Calculated properties

Task: estimate the rigid-ion Morse (force field) result for Sn₂FeCuO₆ (R3).
Answer: incompressibility 142 GPa

Q: What does GFN1-xTB (tight binding) give for Sn₇Si₅ (P3m1)?
A: The cell volume per atom is 28.6 Å³/atom.